1. α-V2O5 (space group Pmmn), at 2 GPa: r2SCAN+D3(BJ)-ATM lowest ω_opt(Γ) (< 0 if imaginary) 62.13 1/cm, average high-frequency dielectric constant 5.389, n_∞ (orientational average) 2.321; vs expt.: V2O5 (Pmmn) at ambient pressure: electronic permittivity 4, refractive index 2.42
2. gupeiite (triiron silicide), on the lattice of Fe3Al: DFT (PBEsol) lowest ω_opt(Γ) (< 0 if imaginary) 231.8 1/cm
3. GeSiCSn (space group #156), at 8 GPa: DFT (PBE) volume 17.6 A^3/atom
4. VHf2N3 (space group #71), spins ferromagnetic: r2SCAN meta-GGA magnetization M 0.35 μB/atom